compound  space group  case  functional  remark  average electron effective mass [m_0]  lab value
wurtzite ZnO  -  -2.25% equibiaxial strain in (0001)  GGA-PBE  -  0.14  unstrained ZnO (P63mc): electron mass 0.26 m_e (average over directions if wurtzite)
Rb3LiI4  Pm-3m  -  LDA  -  0.37  -
KYSe2  R-3m, No. 166  keeping the KYS2 lattice  WC  -  0.42  -
LiBaAs  P-6m2, No. 187  at p = 1 GPa  r²SCAN  -  0.20  -
TiSiC2  P-4m2, No. 115  -2% equibiaxial strain in (110)  GGA-PBE  -  0.51  -
O3-NaCoO2  R-3m, No. 166  +0.5% equibiaxial strain in (0001)  LDA  -  1.05  -
zinc-blende CdS  F-43m, No. 216  -  GLLB-SC  -  0.17  CdS (phase not stated): electron mass 0.21 m_e (weighted average over directions)
MgZn2Se2Te  P3m1, No. 156  keeping the CdZn2Se2Te lattice  GGA-PBEsol  -  0.11  -
dolomite CaMgC2O6  R-3  -3% biaxial strain in the (0001) plane, other dimensions held  GGA-PBE  doubtful  2.05  -
fluorite CaF2  -  -  r²SCAN+rVV10  -  0.56  -
cubic antiperovskite K3AuO  -  (001) in-plane biaxial strain of -1.5%, no out-of-plane cell relaxation  mBJ  doubtful  0.51  -
alpha-GeTe  -  -  r²SCAN  -  0.19  -
InAlP2  P-4m2, No. 115  -  LDA  -  0.20  -
LiH  Fm-3m  -  WC  -  0.28  -
MgGeN2  I-42d, No. 122  -  GLLB-SC  -  0.27  -
CdZn2SSe2  I-4m2  on the lattice of MgZn2SSe2  GGA-PBE  -  0.10  -